HSE06 predicts that trigonal SnSrP<sub>2</sub>O<sub>8</sub> [P-3] has a ΔH<sub>f</sub> of -2.43 eV per atom.
HSE06 gives trigonal InBNP [P3m1] a ΔH<sub>f</sub> of -0.18 eV per atom.
r²SCAN predicts that monoclinic Ga<sub>3</sub>AuCa<sub>2</sub> [Cm] has a ΔH<sub>f</sub> of -0.68 eV per atom.
PBEsol gives orthorhombic Zn<sub>2</sub>Ca<sub>2</sub>SrBaTe<sub>6</sub> [Amm2] a ΔH<sub>f</sub> of -1.24 eV per atom.
r²SCAN+rVV10 gives rhombohedral GaSn<sub>2</sub>SbS<sub>5</sub> [R3m] (remark: doubtful: it relaxed to a cell whose proportions differ from the given one's by over 8%) a ΔH<sub>f</sub> of -0.48 eV per atom.
r²SCAN+rVV10+SOC gives monoclinic PbZnLiNaSe<sub>4</sub> [Pc] a ΔH<sub>f</sub> of -0.76 eV per atom.
r²SCAN gives orthorhombic Ni<sub>6</sub>TiHf [Cmmm] a ΔH<sub>f</sub> of -0.39 eV per atom.
r²SCAN+D4 predicts that triclinic AuPSeS [P1] (remark: doubtful: it includes the strain energy of another functional's geometry) has a ΔH<sub>f</sub> of -0.13 eV per atom.